An Ag substitutional on Zn (Ag_Zn) in rhombohedral Li2Pd4ZnSn (space group R-3m) (1 in 4) was studied in DFT-PBEsol, where its near-Fermi-level density of states (DOS, window half-width ≈ 0.4 eV) equals 0.358 states/eV per atom.
Within r²SCAN+D4, cubic LaB6 (space group Pm-3m) is found to have a near-Fermi-level density of states (DOS, window half-width ≈ 0.4 eV) of 0.126 states/eV per atom.